First-principles data

Compound & Space group & Case & Method & Surface energy σ [J/m^2] \\
\hline
RuPdO4 & Cmmm & (131) surface plane & r2SCAN meta-GGA & 1.27 \\
Al4TaN5 & P3m1 & (11-20) surface & r2SCAN meta-GGA & 2.12 \\
Al2Ti2N & P-3m1 & (01-13) surface plane & DFT (PBEsol) & 1.44 \\
Ga9Rh3Sc2 & C2/c & (100) surface plane & r2SCAN meta-GGA & 1.46 \\
BePr2Li4SiO8 & P-42m & (110) surface plane & r2SCAN meta-GGA & 1.08 \\
D022 Pd3Ta & - & (114) surface plane & r2SCAN meta-GGA & 2.28 \\
VTa3O & Cm & (20-1) surface plane & r2SCAN meta-GGA & 2.29 \\
Y2TlCl7 & P21/c & (11-2) surface plane & r²SCAN+rVV10 & 0.26 \\